Simulation summary

According to HSE06, the (100) face of Au4 In1 Sb2 Sn1 [I4/mmm] (11.3 Å film) has a computed VBM–CBM gap of 0.00 eV.
At the r²SCAN level, Rh6 Sc1 Zr5 [Cmmm] shows an average volume per atom of 17.5 Å3/atom.
At the HSE06 level, the V_Ga^{×} defect in a sheet of F1 Ga1 S1 (48-atom cell) (remark: doubtful) shows an E_vac − E_CBM of 5.87 eV.
At the PET-OMat-S (machine-learned potential) level, the (10-10) face of Al3 Cu2 Ni1 Y3 [P-62m] (12.0 Å film) shows a surface energy per unit area of 1.26 J m-2.
According to r²SCAN, Ga substituting for Ge in La2Ir4GeAs3 [P-4m2] (1 in 4) has a near-Fermi-level density of states (DOS, window half-width ≈ 0.4 eV) of 0.510 states/eV per atom.
According to PBEsol, Al4 Cu3 Ti7 [P4mm] has a bulk modulus B_0 of 129 GPa.
At the r²SCAN+SOC level, Nb1 Se1 Te1 [R3m] shows a near-Fermi-level density of states (DOS, window half-width ≈ 0.2 eV) of 0.946 states/eV per atom and a Fermi-surface average of v_F of 2.183 10⁵ m/s.
At the PET-MAD-S 1.6 (machine-learned potential) level, ordered Cd0.25Hg0.75Sn0.5Si0.5P2 [C2] shows an average volume per atom of 23.3 Å3/atom.
According to HSE06, the Zr_Ta defect in D022 TaAl3 (11.1% Zr) has a near-Fermi-level density of states (DOS, window half-width ≈ 0.4 eV) of 0.152 states/eV per atom.
At the PBEsol+SOC level, Ge1 Nd1 Sc1 [I4/mmm] shows a near-Fermi-level density of states (DOS, window half-width ≈ 0.2 eV) of 2.412 states/eV per atom, a max. atomic spin moment m_s of 3.178 μB and a maximum on-site orbital magnetic moment (absolute value) of 2.205 μB.
According to LDA, the (110) face of Fe1 Ta1 Zr2 [P4mm] (6.6 Å film) has a work function Φ of 3.66 eV.
According to r²SCAN+SOC, the V_W^{×} defect (site 1 of 2) in Mo1 Nb1 Se8 W2 [Cm] (24-atom cell) has a near-Fermi-level density of states (DOS, window half-width ≈ 0.4 eV) of 0.150 states/eV per atom.
According to HSE12s, the (101) face of C2 N1 Ti6 [P42/mnm] (8.7 Å film) has a near-Fermi-level density of states (DOS, window half-width ≈ 0.2 eV) of 0.423 states/eV per atom.
According to PBEsol, the V_Si^{×} defect (site 5 of 6) in Ge2 Si3 Sn2 [P1] (28-atom cell) (remark: doubtful: a label or description may not fit the structure that was computed) has an avg. 1NN radial relaxation around the defect (+ outward, − inward) of -0.536 Å.
At the PET-MAD-S 1.6 (machine-learned potential) level, Ba2Te2Se3S [Amm2] shows an average volume per atom of 31.0 Å3/atom.
According to r²SCAN, the Ge_B defect (site 2 of 2) in β-NiB4O7 (6.25% Ge) has an a-axis lattice constant of 11.02 Å, a lattice parameter b of 6.456 Å, a lattice parameter c of 5.218 Å, a mean distance between the dopant and its 4 nearest neighbours of 1.714 Å and a relative change in mean atomic volume of 4.147 %.
At the HSE12s level, the Ca_Ba defect in Ag1 Ba1 O2 [P4/mmm] (25% Ca) shows a near-Fermi-level density of states (DOS, window half-width ≈ 0.4 eV) of 0.126 states/eV per atom.
According to HSE06, Al1 Mn1 Ru1 Ti1 [F-43m] (remark: doubtful: it includes the strain energy of another functional's geometry) has an E_form of -0.54 eV atom⁻¹.
At the PBEsol level, a neutral O interstitial in SrZnSbF [P4/nmm] (32-atom cell, from the pure elements) shows an E_form of -1.99 eV.
At the r²SCAN level, the V_P^{×} defect (site 4 of 8) in ordered Ta0.375Nb0.625P [Cm] (32-atom cell) shows a near-Fermi-level density of states (DOS, window half-width ≈ 0.4 eV) of 0.308 states/eV per atom.
At the SCAN+rVV10 level, the Sn_Sb defect in Sb2 Ti6 V1 [P-62m] (1 in 6) shows an energy of substitution of 0.41 eV.
At the MACE-MPA-0 (machine-learned potential) level, the (11-20) face of Eu1 Rb1 S2 [R-3m] (6.2 Å film) shows a surface energy per unit area of 0.56 J m-2.
At the PBEsol level, Fe7 Mn1 [Cmmm] shows a near-Fermi-level density of states (DOS, window half-width ≈ 0.2 eV) of 1.015 states/eV per atom, a spin polarization around the Fermi energy of 45.97 % and a max. atomic spin moment m_s of 2.189 μB.
At the r²SCAN level, the (100) face of Co3 Mn4 Ni1 [I4/mmm] (6.0 Å film) shows a near-Fermi-level density of states (DOS, window half-width ≈ 0.2 eV) of 0.485 states/eV per atom and a max. atomic spin moment m_s of 3.769 μB.